Computed values

Formula; Case; Theory; Remark; ΔE_rxn (separated reactants → separated products) [eV]; Reaction energy from the separated reactants to the separated products, with the surface annealed [eV]
amorphous HfO2 with 6.7 OH per nm², carrying the product of O-H* + Ru(EtCp)(dmpd) → O-Ru(EtCp)* + Hdmpd; reaction Ru(EtCp)* + H2 → RuH* + EtCpH, 1.19 nm² cell; rev-vdW-DF2//r2SCAN+rVV10; "not checked against measurements; one patch of a glass that a learned potential made; the reference surface relaxed to a lower form"; 2.89; 2.48